* Ge$_{13}$Sn$_3$ in Cm, gallium substituting for tin (GaSn) (site 1 of 3), 1 out of 6: MACE-MPA-0 (machine-learned potential) substitution energy -0.24 eV